First-principles data

According to rev-vdW-DF2//r2SCAN+rVV10, dimethylbis(methylcyclopentadienyl)hafnium adsorbed on a full inhibitor layer of aniline (bound by aniline → C6H6N* + ½ H2; 2.0 per nm²) on clean W(110) (A = 1.48 nm² per cell) (remark: not checked against measurements) has a molecular adsorption energy (negative if bound) of -0.93 eV.
At the PBEsol level, the Σ55 (9-52)[11-2] symmetric tilt grain boundary in fcc Cu (remark: the same calculation in r2SCAN missed its lab check; may depend on the cell's size) shows a grain boundary energy of 0.908 J/m².
According to r2SCAN+rVV10, In-substituted polar orthorhombic ZrO$_2$ with In on 12.5% of cation sites and 3.12% of the O sites vacant to compensate it (zero stress, one Zr$_{28}$In$_4$O$_{62}$ SQS supercell, coherent switching, oxygen moving across the cation planes, Pbcm pathway) has a volume per cation site (at the transition state) of 33.61 Å³ and a calculated band gap (at the transition state) of 3.71 eV.
According to DD-PBE0 on HSE06 geometries, Fe at an interstitial site in β-Si$_3$N$_4$ (charge +2, spin 2, about Ci symmetry, nucleus: Si with 4 N at 1.72 to 1.78 Å, 3.47 Å from the atom with the most spin, mean of 2 alike, the 3rd highest in isotropic coupling's size of 3 such) (remark: the isotropic part lacks core polarization) has an isotropic ²⁹Si hyperfine coupling a of -0.12 MHz and an axial ²⁹Si hyperfine coupling b (A∥ = a + 2b) of -0.35 MHz.
According to transition-state theory on optB88-vdW//r2SCAN+rVV10, the reaction O-[C3H9Si]* + Ru(EtCp)2 → O-Ru(EtCp)* + [C3H9Si]EtCp (Ru(EtCp)2 = bis(ethylcyclopentadienyl)ruthenium) at a full inhibitor layer of (diethylamino)trimethylsilane (bound by SiMe3(NEt2) + H* → SiC3H9* + C4H11N; 2.8 per nm²) on a-SiO$_2$ with an OH site density of 4.1 sites/nm² (1.45 nm² periodic slab, gas held at 10 Pa) (remark: not checked against measurements; a structure isn't fully relaxed; from a constrained structure, not a true saddle; one patch of a glass that a learned potential made; the slab has a lower form; with estimated vibrations) has a Arrhenius activation energy of the reaction from the adsorbed state (250 °C) of 2.94 eV, a log10 of the rate constant of the reaction from the adsorbed state in s⁻¹ (250 °C) of -17.2 and a log10 of the reaction probability per collision (250 °C) of -28.2.
At the ωB97M-V//ωB97X-D3(BJ) level, the gas-phase dissociation WHF⁺ → WH⁺ + F (remark: not checked against measurements) shows a dissociation energy at 0 K of 5.37 eV.
According to rev-vdW-DF2//r2SCAN+rVV10, the reaction CH3* + H* → CH4(g) (recombinative desorption) at the two atoms of one dimer (In-CH3 and P-H) on otherwise clean InP(001) with the (2×4) mixed-dimer reconstruction (A = 2.77 nm² per surface cell) (remark: not checked against measurements) has a reaction energy (to the separated products) of -0.21 eV, a reaction energy (to the adsorbed products, before desorption) of -0.29 eV and a desorption energy of the gaseous product of 0.08 eV.
According to r2SCAN, an In atom (bonded to 6 O; 3.61 Å from the defect) at interstitial H (charge -1; as H on metal; nearest metals In at 1.8 Å, In at 1.9 Å, In at 2.6 Å, Zn at 3.2 Å and In at 3.6 Å) in amorphous InGaZnO4 (cooled at 270 K/ps) (remark: not checked against measurements; a learned potential made the glass; usually not the lowest form at this charge; without the cell's charged background, about 0.2 eV higher per unit of positive charge; with the core hole its sign may differ) has an initial-state In 1s binding-energy shift (relative to its element's mean in the defect-free film) of -0.31 eV and an initial-state In 1s binding-energy shift (relative to the same atom without the defect) of -0.12 eV.
According to scalar-relativistic PBE0, the isolated neutral C–Sb diatomic system (energies in the center-of-mass system, collision at zero impact parameter, lowest state found) (remark: not checked against measurements) has a distance of closest approach (at 1000 eV) of 0.4297 Å and a distance of closest approach (at 3000 eV) of 0.2729 Å.
According to r2SCAN, indium-doped wurtzite AlN (33.3% of cation sites) (fully relaxed, single Al$_{32}$In$_{16}$N$_{48}$ SQS) (remark: the same calculation in r2SCAN+rVV10 missed its lab check) has an optical permittivity perpendicular to c of 5.00 and an optical permittivity along c of 5.22.
According to r2SCAN, F at an interstitial site in GaN (charge -1, C3v symmetry, local vibrational mode: the 2nd highest of 4 found about its light atoms, mostly of atoms other than the defect's F, 2-fold degenerate) (remark: further local modes may be missing) has a harmonic wavenumber of 797 cm-1.
At the RPBE//rev-vdW-DF2 level, the reaction Ta(N(CH3)2)2(NH2)* + H* → Ta(N(CH3)2)(NH2)* + HN(CH3)2* on N-terminated ε-TaN(10-11) (remark: this method puts whole depositions too far uphill) shows a reaction energy (each species adsorbed separately) of 0.52 eV.
According to harmonic transition-state theory on optB88-vdW//rev-vdW-DF2, chlorine transfer from adsorbed SiCl$_3$OCH(CH$_2$N(CH$_3$)$_2$)(CH$_3$) to the Ni-terminated δ-Ni$_2$Si(100) surface (b < a < c cell) leaving adsorbed SiCl$_2$OCH(CH$_2$N(CH$_3$)$_2$)(CH$_3$) (remark: the same calculation in rev-vdW-DF2 missed its lab check on barriers; it probably has a faster way to split; DFT didn't follow the whole path) has a log10 of the forward rate constant in s⁻¹ (200 °C) of 8.4, a log10 of the forward rate constant in s⁻¹ (300 °C) of 9.0, a log10 of the forward rate constant in s⁻¹ (400 °C) of 9.5, a log10 of the backward rate constant in s⁻¹ (300 °C, per site at unit coverages) of -1.9 and a log10 of the reaction probability per collision from the gas (300 °C) of 0.0.
At the B2GP-PLYP-D3(BJ)//ωB97X-D3(BJ) level, the gas-phase dissociative electron attachment e⁻ + SiH3(nBu) → SiH2(nBu) + H⁻ (remark: not checked against measurements) shows a thermochemical threshold energy at 0 K of 3.35 eV.
At the optB88-vdW//rev-vdW-DF2 level, the reaction Mo((CH3)3CN)2N* → Mo((CH3)3CN)2* + N* on Mo/N-terminated β-Mo2N(001) (remark: this method puts whole depositions too far uphill; the program warned about an electronic state) shows a reaction energy (each species adsorbed separately) of -0.64 eV.
At the B3LYP-D4/C-PCM level, the first transition structure for hydrolytic Si–O bond scission aided by NH$_3$ in Si(OH)$_3$-OSiH$_3$ (a molecular model of SiO$_2$) in aqueous medium (3 further explicit waters, etchant at 1 mol/L, associative path; at this point: Si-O forms and H transfer) shows a Si-O distance (bond to the leaving group) of 1.684 Å, a magnitude of the imaginary frequency of 556 cm-1, a Si-O distance (forming bond) of 2.081 Å and an angle between the forming bond and the bond to the leaving group of 178 degrees.
At the ωB97M-V//ωB97X-D3(BJ) level, the gas-phase dissociative electron attachment e⁻ + NiCl2(NCMe) → NiCl(NCMe)⁻ + Cl (NCMe: acetonitrile) (remark: not checked against measurements; spin-contaminated) shows a thermochemical threshold energy at 0 K of 2.36 eV.
According to transition-state theory on rev-vdW-DF2//r2SCAN+rVV10 (no better than guessing on published processes), the initial uptake of Mo(CO)6 after the inhibitor CF3COOH (100 Pa; a full layer wherever it stays) on bare W(110) versus amorphous Si$_3$N$_4$ with surface densities of 4.3 nm⁻² NH$_2$ and 4.3 nm⁻² NH (precursor pressure of 10 Pa) (remark: this method missed its lab check on sticking probabilities; first steps on ideal surfaces, not a film's selectivity; one patch of a glass that a learned potential made; the limits are for a further step that takes 1 s or no time; the slab has a lower form; this approach missed its lab check on selectivity; uptake on Si3N4 may be too high; uptake on W(110) is rough) has a lower limit of log10 of the uptake rate on W(110) over that on Si3N4 (150 °C) of 0.0, a lower limit of log10 of the uptake rate on W(110) over that on Si3N4 (250 °C) of 0.4, a lower limit of log10 of the uptake rate on W(110) over that on Si3N4 (350 °C) of 0.7, a upper limit of log10 of the uptake rate on W(110) over that on Si3N4 (150 °C) of 12.3, a upper limit of log10 of the uptake rate on W(110) over that on Si3N4 (250 °C) of 9.5 and a upper limit of log10 of the uptake rate on W(110) over that on Si3N4 (350 °C) of 7.6.
According to ωB97X-D3(BJ), gaseous Si(iBu)Cl3 (name: trichloro(isobutyl)silane) has a Hirshfeld charge on the Si atom of 0.36 e, a Hirshfeld charge on the isobutyl ligand of -0.02 e and a Hirshfeld charge on each Cl atom of -0.11 e.
At the ωB97M-V//ωB97X-D3(BJ) level, an intermediate species in the vapor-phase ligand exchange of Rh(CH$_2$CHCH$_2$)(CO)$_2$ with AlH$_3$ producing RhH(CO)$_2$ and AlH$_2$(CH$_2$CHCH$_2$) (singlet state, old and new bonds both present) (remark: not checked against measurements) shows an enthalpy at 298 K relative to the separated reactants of -73.0 kJ/mol.
According to transition-state theory on r2SCAN+rVV10, the reaction Mo(NtBu)2(NMe2)2 → Mo(NtBu)2(NMe2)* + NMe2* (Mo(NtBu)2(NMe2)2 = bis(tert-butylimido)bis(dimethylamido)molybdenum) at a full inhibitor layer of acetic acid (bound by AcOH → C2H3O2* + ½ H2; 5.6 per nm²), less one molecule per cell, on bare TiN(100) (1.78 nm² cell, gas at 10 Pa) (remark: not checked against measurements; a structure isn't fully relaxed; from a constrained structure, not a true saddle; the product can fall back, so it assumes a further step that takes 1 s; with estimated vibrations) has a log10 of the net rate per site in s⁻¹, ignoring competing reactions (150 °C) of -19.6, a log10 of the net rate per site in s⁻¹, ignoring competing reactions (250 °C) of -19.1 and a log10 of the net rate per site in s⁻¹, ignoring competing reactions (350 °C) of -19.1.
According to detailed balance with unit sticking on optB88-vdW//rev-vdW-DF2, chd adsorbed on Si-terminated tetragonal MoSi2(112) (chd: 1,3-cyclohexadiene) (remark: the same calculation in rev-vdW-DF2 missed its lab check on binding energies) has a log10 of the desorption rate constant in s⁻¹ (200 °C) of -2.2, a log10 of the desorption rate constant in s⁻¹ (300 °C) of 1.4 and a log10 of the desorption rate constant in s⁻¹ (400 °C) of 3.9.
At the harmonic transition-state theory on RPBE//rev-vdW-DF2 level, cyclo[C(CHCH$_3$)CHCHCHCH]* -> cyclo[C(CHCH$_2$)CHCHCHCH]* + H* on Al-terminated RuAl(100) shows a log10 of the forward rate constant in s⁻¹ (200 °C) of 0.8, a log10 of the forward rate constant in s⁻¹ (300 °C) of 3.0, a log10 of the forward rate constant in s⁻¹ (400 °C) of 4.6, a log10 of the backward rate constant in s⁻¹ (300 °C, per site at unit coverages) of 6.5 and a log10 of the reaction probability per collision from the gas (300 °C) of -3.4.
According to transition-state theory on ωB97M(2)//PBE0-D3(BJ), the gas-phase reaction Ta(vinyl)Cl4 → TaHCl4 + C2H2 (remark: not checked against measurements; the saddle lies below the separated products) has a log10 of the high-pressure rate constant in s⁻¹ (200 °C) of -5.2, a log10 of the high-pressure rate constant in s⁻¹ (300 °C) of -2.0 and a log10 of the high-pressure rate constant in s⁻¹ (400 °C) of 0.4.
According to scalar-relativistic Hartree-Fock, the isolated neutral Mo–Xe diatomic system (lowest potential curve found, separated-atom asymptote set to zero) (remark: not checked against measurements) has an interaction energy (0.35 Å apart) of 8676.2 eV, an interaction energy (0.4 Å apart) of 5980.8 eV, an interaction energy (0.45 Å apart) of 4315.2 eV, an interaction energy (0.5 Å apart) of 3217.5 eV, an interaction energy (0.6 Å apart) of 1856.0 eV and an interaction energy (0.7 Å apart) of 1083.1 eV.
At the r2SCAN+rVV10 level, the reaction O-H* + MoOF4 → O-MoOF3* + HF on amorphous TiO2 with 4.1 OH per nm² (1.46 nm² cell) (remark: one patch of a glass that a learned potential made) shows a Bader charge of the reacting O atom at the transition state of -1.14 e, a Bader charge of the reacting H atom at the transition state of 0.67 e, a Bader charge of the reacting Mo atom at the transition state of 2.94 e and a Bader charge of the reacting F atom at the transition state of -0.73 e.
At the RPBE on r2SCAN geometries level, Ir-for-Ru substitution in amorphous Ru$_{72}$B$_{28}$ (arithmetic mean over sites) (remark: not checked against measurements; a learned potential made the glass; sites were chosen for an easy hop of the host's atom) shows a binding energy to a neighbouring Ru vacancy (positive if they attract) of 0.06 eV and a barrier to hop into a neighbouring Ru vacancy of 0.69 eV.
According to PBEsol ΔSCF on r2SCAN+rVV10 geometries, a C atom (in C2H5; bonded to 2 H and C, and to Si of the surface) of reacted GaEt3 (split into C4H10Ga (on Si and Ti) and C2H5 (on Si and Ti)) on clean C54-TiSi$_2$(001) (surface coverage 0.64 nm⁻²) (remark: its lab check passed, but had no case like this; the thin slab distorts; the surface is metastable, as it has a lower form; other products may be lower) has a core-level C 1s binding energy (from the Fermi level, calibrated to one measured line) of 284.32 eV.
At the harmonic transition-state theory on r2SCAN+rVV10//rev-vdW-DF2 level, the reaction Ru(Me-amd)(CO)* → Ru(Me-amd)* + CO* on Ru(10-11) (Me-amd: N,N'-dimethylacetamidinate) (remark: the same calculation in rev-vdW-DF2 missed its lab check on barriers; close to its periodic image, so may depend on the cell's size) shows a log10 of the forward rate constant in s⁻¹ (200 °C) of 7.3, a log10 of the forward rate constant in s⁻¹ (300 °C) of 8.3 and a log10 of the forward rate constant in s⁻¹ (400 °C) of 9.1.
At the ωB97X-D3(BJ) level, the product complex of the gas-phase ligand exchange Nb((CH3)3CN)(N(CH3)2)3 + SiH2Cl2 → Nb((CH3)3CN)(N(CH3)2)2Cl + SiH2ClN(CH3)2 (singlet spin state) shows an entropy at 298 K and 1 bar relative to the separated reactants of -220.1 J/(mol K), a N-Si distance (additional bond between the two reactants) of 1.99 Å, a N-Si Mayer bond order (additional bond between the two reactants) of 0.54 and a total Hirshfeld charge on the first reactant's atoms of 0.42 e.
At the LAK on r2SCAN geometries level, a Ga atom (neighbours O at 1.87, 1.90, 1.97, 2.02 and 2.07 Å; nearest metal Ga at 2.96 Å; 4.14 Å from the defect) at an O vacancy (charge +1; the missing O was bonded to 3 Ga; nearest metals Ga at 1.7 Å, Ga at 2.0 Å, Ga at 2.3 Å, Ga at 3.1 Å and Ga at 3.2 Å) in Ga$_2$O$_3$ in the amorphous phase (remark: a learned potential made the glass; this form is never the stable one in HSE06) shows a net s spin on the atom (in its PAW sphere) of 0.003 electrons, a net p spin on the atom (in its PAW sphere) of 0.003 electrons and a net d spin on the atom (in its PAW sphere) of 0.001 electrons.
According to rev-vdW-DF2, the reaction CCHCHC* → CHCHC* + C* on Al-terminated θ-CuAl2(001) (remark: this method missed its lab check) has an activation barrier from the adsorbed reactant of 1.20 eV.